First-principles data

With r2SCAN+rVV10, we obtain for a shorted capacitor of tetragonal (P4mm) KNbO3 (001) between Al(001) electrodes (17 cation planes thick, ending in NbO2, fcc Al strained to fit the film, abrupt single-domain model) (remark: not checked against measurements) an out-of-plane strain in the film's middle (relative to the bulk at the same in-plane lattice) of -0.1 % and a mean out-of-plane polar cation-anion offset in the bulk of 0.14 Å.